First-principles data

Formula & Case & Method & Remark & Result \\
\hline
atomic hydrogen on the bare IrO$_{2}$(110) surface & coverage 0.83 per nm² & vdW-DF2 & the thin slab distorts & shortest bond from adsorbate H to surface O 0.97 Å \\
HF adsorbed on amorphous HfO2 with 6.7 OH per nm² & coverage 0.84 per nm², intact & r2SCAN+rVV10 & partly dissociated, with a bond stretched by over 18%; one small patch, and a learned potential made the glass; at best metastable, as a reacted form is lower in r2SCAN+rVV10 & shortest bond from adsorbate H to surface O 1.25 Å; shortest hydrogen bond (F-H···O, from the adsorbate's H to the acceptor) 1.25 Å; largest change in F-H bond length on adsorption 0.166 Å \\
HCl on AlN(10$\bar{1}$0) with every top Al capped by one OH and every top N capped by one H & coverage 1.08 per nm², reacted: split into Cl (unbound) and H (on O), 1 Cl-H bond opened & r2SCAN+rVV10 & the surface is metastable, as it has a lower form & shortest bond from adsorbate H to surface O 1.05 Å; shortest hydrogen bond (O-H···Cl, from the surface's H to the acceptor) 1.79 Å \\
atomic H adsorbed on fluorinated bixbyite In2O3(111), with 3.4 bridging F per nm² & coverage 0.56 per nm² & r2SCAN+rVV10 & a self-trapped state could be lower; the gap nearly closes, so it's sensitive to the cell and method & shortest bond from adsorbate H to surface O 0.97 Å \\